Formula & Case & Functional & Remark & Result \\
\hline
amorphous In-Ga-Zn oxide (In:Ga:Zn = 1:2:1) & O atom (bonded to 2 In, 1 Ga and 1 Zn; to 1 In, 1 Ga and 1 Zn without the defect; 2.42 Å from the defect) at an O vacancy holding two H (charge +2; as one H on metal and a hydroxyl; the missing O was bonded to 1 In, 2 Ga and 1 Zn; nearest metals Zn at 1.8 Å, In at 2.0 Å, Ga at 2.4 Å, Ga at 2.8 Å and Ga at 3.2 Å) & LAK on r²SCAN geometries & such values missed their lab check; a learned potential made the glass; includes a lasting rearrangement of the glass & quadrupole coupling C_Q of ¹⁷O -2.62 MHz \\
amorphous ternary oxide containing indium and gallium in a mole ratio of 1 to 1 & O atom (bonded to 3 In and 1 Ga; 2.64 Å from the defect) at interstitial H (charge -1; as a hydroxyl; nearest metals Ga at 2.3 Å, In at 2.5 Å, In at 2.7 Å, In at 2.7 Å and In at 2.9 Å) & HSE06 on r²SCAN geometries & such values missed their lab check; a learned potential made the glass; metals trap two of the electrons, and in HSE06 such forms are almost never as stable as charge +1 & quadrupole coupling C_Q of ¹⁷O -2.77 MHz \\
amorphous indium gallium zinc oxide with an atomic ratio of In:Ga:Zn = 3:1:2 & O atom (bonded to 1 In, 1 Ga and 2 Zn at 1.87 to 2.17 Å), non-defective cell, melt-quench realization 1 & r²SCAN with semicore states & such values missed their lab check; a learned potential made the glass & quadrupole coupling C_Q of ¹⁷O -3.10 MHz \\
amorphous indium gallium zinc oxide with an atomic ratio of In:Ga:Zn = 1:3:2 & O atom (bonded to 1 Ga and 3 Zn; 3.32 Å from the defect) at an O vacancy (charge +2; the missing O was bonded to 1 In, 1 Ga and 2 Zn; nearest metals In at 2.4 Å, Zn at 2.5 Å, Zn at 2.8 Å, Ga at 3.0 Å and Ga at 3.3 Å) & LAK on r²SCAN geometries & such values missed their lab check; a learned potential made the glass; the sign means little, as η is near 1 & quadrupole coupling C_Q of ¹⁷O 3.81 MHz \\
amorphous In-Ga-Zn oxide (In:Ga:Zn = 2:1:1) & O atom (bonded to 1 In, 1 Ga and 1 Zn at 1.82 to 2.08 Å) (the higher in coupling of 2 such), defect-free, quenched sample 2 & r²SCAN with semicore states & such values missed their lab check; a learned potential made the glass & quadrupole coupling C_Q of ¹⁷O 4.64 MHz \\
amorphous indium gallium zinc oxide with an atomic ratio of In:Ga:Zn = 4:1:1 & O atom (neighbours Zn at 1.94 Å (which has 4 O), In at 2.09 Å (6 O), In at 2.11 Å (5 O); 2.63 Å from the defect) at interstitial H (charge -1; as H on metal; nearest metals In at 1.8 Å, In at 2.1 Å, Zn at 2.2 Å, Zn at 2.8 Å and Ga at 3.0 Å) & r2SCAN & such values missed their lab check; a learned potential made the glass; the structure isn't a minimum in HSE06; usually not the lowest form at this charge & quadrupole coupling C_Q of ¹⁷O 3.79 MHz; field-gradient asymmetry η 0.64 \\
amorphous ternary oxide containing indium and gallium in a mole ratio of 1 to 5 & O atom (bonded to 3 Ga at 1.82 to 1.92 Å), non-defective cell, melt-quench realization 1 & r²SCAN with semicore states & such values missed their lab check; a learned potential made the glass & quadrupole coupling C_Q of ¹⁷O 5.58 MHz \\
amorphous indium gallium zinc oxide with an atomic ratio of In:Ga:Zn = 2:1:3 & O atom (bonded to 3 In; to 3 In and 1 Zn without the defect; 2.41 Å from the defect) at an O vacancy holding one H (charge -1; as H on metal; the missing O was bonded to 1 In, 2 Ga and 1 Zn; nearest metals Ga at 1.3 Å, In at 1.7 Å, Zn at 2.7 Å, Ga at 3.1 Å and Zn at 3.3 Å) & LAK on r²SCAN geometries & such values missed their lab check; a learned potential made the glass; metals trap two of the electrons, and in HSE06 such forms are almost never as stable as charge +1; the sign means little, as η is near 1 & quadrupole coupling C_Q of ¹⁷O -3.85 MHz \\
amorphous In-Ga-Zn oxide (In:Ga:Zn = 5:1:6) & O atom (bonded to 1 In and 2 Zn; 2.81 Å from the defect) at an O vacancy holding two H (charge +2; as one H on metal and a hydroxyl; the missing O was bonded to 3 In; nearest metals In at 2.0 Å, In at 2.3 Å, In at 2.6 Å, In at 2.9 Å and In at 3.3 Å) & r2SCAN & such values missed their lab check; a learned potential made the glass; the sign means little, as η is near 1 & quadrupole coupling C_Q of ¹⁷O -3.10 MHz; field-gradient asymmetry η 0.92 \\
low-density non-crystalline InGaZnO$_4$ (mass density 5.53 g/cm³) & O atom (bonded to 2 In, 1 Ga and 1 Zn at 1.98 to 2.29 Å), non-defective cell, melt-quench realization 1 & HSE06 on r²SCAN geometries & such values missed their lab check; a learned potential made the glass & quadrupole coupling C_Q of ¹⁷O -2.60 MHz \\
amorphous-phase In$_2$O$_3$ & O atom (bonded to 4 In at 2.06 to 2.40 Å), non-defective cell, melt-quench realization 2 & HSE06 on r²SCAN geometries & such values missed their lab check; a learned potential made the glass & quadrupole coupling C_Q of ¹⁷O -2.41 MHz \\
amorphous indium gallium zinc oxide with an atomic ratio of In:Ga:Zn = 10:1:1 & O atom (bonded to 3 In and 1 Ga at 2.05 to 2.19 Å), non-defective cell, melt-quench realization 3 & r²SCAN with semicore states & such values missed their lab check; a learned potential made the glass & quadrupole coupling C_Q of ¹⁷O -1.18 MHz \\
amorphous indium gallium zinc oxide with an atomic ratio of In:Ga:Zn = 2:2:1 & O atom (bonded to 3 Ga at 1.85 to 2.04 Å), non-defective cell, melt-quench realization 6 & HSE06 on r²SCAN geometries & such values missed their lab check; a learned potential made the glass; the sign means little, as η is near 1 & quadrupole coupling C_Q of ¹⁷O 5.30 MHz \\
amorphous indium gallium zinc oxide with an atomic ratio of In:Ga:Zn = 3:1:1 & O atom (bonded to 3 In and 1 Zn; 3.68 Å from the defect) at an O vacancy (charge +2; the missing O was bonded to 2 In and 2 Zn; nearest metals Zn at 2.2 Å, In at 2.4 Å, In at 2.5 Å, Zn at 2.7 Å and Ga at 3.4 Å) & HSE06 on r²SCAN geometries & such values missed their lab check; a learned potential made the glass & quadrupole coupling C_Q of ¹⁷O -3.30 MHz \\
amorphous Ga-Zn oxide (Ga:Zn = 1:1) & O atom (bonded to 2 Ga and 2 Zn at 1.87 to 2.10 Å), defect-free, quenched sample 2 & r²SCAN with semicore states & such values missed their lab check; a learned potential made the glass & quadrupole coupling C_Q of ¹⁷O 3.03 MHz \\
amorphous In-Ga-Zn oxide (In:Ga:Zn = 1:3:6) & O atom (bonded to 2 Ga and 1 Zn; 3.76 Å from the defect) at interstitial H (charge -1; as a hydroxyl; nearest metals Zn at 2.5 Å, Zn at 2.6 Å, Zn at 2.7 Å, Ga at 2.8 Å and Ga at 2.8 Å) & LAK on r²SCAN geometries & such values missed their lab check; a learned potential made the glass; metals trap two of the electrons, and in HSE06 such forms are almost never as stable as charge +1 & quadrupole coupling C_Q of ¹⁷O 5.34 MHz \\
amorphous indium gallium zinc oxide with an atomic ratio of In:Ga:Zn = 1:1:4 & O atom (bonded to 4 Zn; 3.12 Å from the defect) at an O vacancy holding one H (charge -1; as H on metal; the missing O was bonded to 1 Ga and 3 Zn; nearest metals Ga at 1.7 Å, Zn at 2.0 Å, Zn at 2.5 Å, Zn at 2.6 Å and Zn at 3.3 Å) & HSE06 on r²SCAN geometries & such values missed their lab check; a learned potential made the glass; it may ionize in a larger cell; metals trap two of the electrons, and in HSE06 such forms are almost never as stable as charge +1; includes a lasting rearrangement of the glass & quadrupole coupling C_Q of ¹⁷O -2.80 MHz \\
amorphous indium gallium zinc oxide with an atomic ratio of In:Ga:Zn = 2:3:1 & O atom (bonded to 1 In and 3 Ga; 3.26 Å from the defect) at interstitial H (charge -1; as a hydroxyl; nearest metals Ga at 2.5 Å, Ga at 2.6 Å, Ga at 2.6 Å, In at 2.9 Å and In at 2.9 Å) & HSE06 on r²SCAN geometries & such values missed their lab check; a learned potential made the glass; it may ionize in a larger cell; metals trap two of the electrons, and in HSE06 such forms are almost never as stable as charge +1 & quadrupole coupling C_Q of ¹⁷O 2.74 MHz \\
amorphous In-Ga-Zn oxide (In:Ga:Zn = 5:1:3) & O atom (bonded to 1 In, 1 Ga and 1 Zn at 1.85 to 2.13 Å), defect-free, quenched sample 1 & r2SCAN & such values missed their lab check; a learned potential made the glass & quadrupole coupling C_Q of ¹⁷O 4.41 MHz; field-gradient asymmetry η 0.42 \\
amorphous In-Ga-Zn oxide (In:Ga:Zn = 1:1:2) & O atom (bonded to 2 In and 2 Zn; 3.71 Å from the defect) at an O vacancy holding two H (charge +2; as one H on metal and a hydroxyl; the missing O was bonded to 1 In and 3 Zn; nearest metals Zn at 2.0 Å, Zn at 2.0 Å, In at 2.1 Å, Zn at 2.4 Å and Zn at 3.6 Å) & HSE06 on r²SCAN geometries & such values missed their lab check; a learned potential made the glass & quadrupole coupling C_Q of ¹⁷O -3.35 MHz \\
amorphous-phase Ga$_2$O$_3$ & O atom (bonded to 4 Ga at 1.91 to 2.24 Å), non-defective cell, melt-quench realization 4 & LAK on r²SCAN geometries & such values missed their lab check; a learned potential made the glass & quadrupole coupling C_Q of ¹⁷O 1.13 MHz \\
amorphous indium gallium zinc oxide with an atomic ratio of In:Ga:Zn = 3:2:1 & O atom (bonded to 2 In and 1 Ga; 3.89 Å from the defect) at an O vacancy holding one H (charge -1; as H on metal; the missing O was bonded to 3 In and 1 Ga; nearest metals Ga at 2.0 Å, In at 2.3 Å, In at 2.3 Å, In at 2.8 Å and Zn at 3.5 Å) & r2SCAN & such values missed their lab check; a learned potential made the glass; it may ionize in a larger cell; metals trap two of the electrons, and in HSE06 such forms are almost never as stable as charge +1; includes a lasting rearrangement of the glass & quadrupole coupling C_Q of ¹⁷O 4.72 MHz; field-gradient asymmetry η 0.23 \\
amorphous ternary oxide containing indium and zinc in a mole ratio of 1 to 3 & O atom (bonded to 1 In and 3 Zn at 1.99 to 2.38 Å), non-defective cell, melt-quench realization 2 & HSE06 on r²SCAN geometries & such values missed their lab check; a learned potential made the glass & quadrupole coupling C_Q of ¹⁷O 1.65 MHz \\
amorphous ternary oxide containing indium and zinc in a mole ratio of 1 to 1 & O atom (bonded to 2 In and 2 Zn; 2.91 Å from the defect) at an O vacancy (charge 0; the missing O was bonded to 2 In and 3 Zn; nearest metals Zn at 1.7 Å, In at 2.0 Å, Zn at 2.2 Å, Zn at 2.6 Å and In at 2.6 Å) & HSE06 on r²SCAN geometries & such values missed their lab check; a learned potential made the glass & quadrupole coupling C_Q of ¹⁷O -2.10 MHz \\
amorphous ternary oxide containing indium and zinc in a mole ratio of 1 to 2 & O atom (bonded to 2 In and 2 Zn at 1.95 to 2.60 Å), non-defective cell, melt-quench realization 1 & r²SCAN with semicore states & such values missed their lab check; a learned potential made the glass & quadrupole coupling C_Q of ¹⁷O -1.66 MHz \\
amorphous ternary oxide containing indium and gallium in a mole ratio of 1 to 2 & O atom (bonded to 3 Ga; 3.60 Å from the defect) at an O vacancy holding one H (charge +1; as H on metal; the missing O was bonded to 4 Ga; nearest metals Ga at 1.8 Å, Ga at 2.0 Å, Ga at 2.2 Å, Ga at 2.2 Å and Ga at 3.3 Å) & r2SCAN & such values missed their lab check; a learned potential made the glass & quadrupole coupling C_Q of ¹⁷O 6.09 MHz; field-gradient asymmetry η 0.28 \\
amorphous indium gallium zinc oxide with an atomic ratio of In:Ga:Zn = 1:4:1 & O atom (bonded to 3 Ga at 1.84 to 1.95 Å), non-defective cell, melt-quench realization 2 & LAK on r²SCAN geometries & such values missed their lab check; a learned potential made the glass & quadrupole coupling C_Q of ¹⁷O 5.61 MHz \\
amorphous indium gallium zinc oxide with an atomic ratio of In:Ga:Zn = 2:1:2 & O atom (bonded to 2 In and 1 Ga; to 2 In, 1 Ga and 1 Zn without the defect; 1.70 Å from the defect) at interstitial H (charge +1; as a hydroxyl; nearest metals Ga at 2.3 Å, Ga at 2.5 Å, Zn at 2.7 Å, Ga at 3.3 Å and In at 3.3 Å) & LAK on r²SCAN geometries & such values missed their lab check; a learned potential made the glass; includes a lasting rearrangement of the glass & quadrupole coupling C_Q of ¹⁷O -2.58 MHz \\
amorphous Ga-Zn oxide (Ga:Zn = 5:1) & O atom (bonded to 2 Ga and 1 Zn at 1.84 to 2.10 Å), defect-free, quenched sample 2 & HSE06 on r²SCAN geometries & such values missed their lab check; a learned potential made the glass & quadrupole coupling C_Q of ¹⁷O 5.25 MHz \\